First-principles data

At the r²SCAN ΔSCF on r²SCAN+rVV10 geometries level, a surface Ru atom (bonded to 9 Ru, and to C of the adsorbate; level with the adsorbate-free surface's top heavy atom) beside intact adsorbed HfCp2Me2 on uncovered (0001) face of ruthenium (surface coverage 0.99 nm⁻²) (remark: its lab check passed, but had no case like this; at best metastable, as a reacted form is lower) shows a Ru 3d5/2 binding energy (referenced to the Fermi level, calibrated to one measured line) of 279.71 eV, an EB(Ru 3d5/2) − EB(substrate Ru 3d5/2) of -0.29 eV, an initial-state contribution to the Ru 3d5/2 core-level shift relative to the substrate peak of -0.26 eV and a ΔBE_final(Ru 3d5/2) vs. substrate peak of -0.03 eV.
At the r²SCAN ΔSCF on r²SCAN+rVV10 geometries level, a surface Ru atom (bonded to 6 Al and 4 Ru, and to C and Al of the adsorbate; 0.2 Å above the adsorbate-free surface's top heavy atom) beside intact adsorbed AlEt3 on clean RuAl(110) (surface coverage 1.00 nm⁻²) (remark: its lab check passed, but had no case like this; its calibration, in a metal, may not carry over) shows a Ru 3d5/2 binding energy (referenced to the Fermi level, calibrated to one measured line) of 278.93 eV.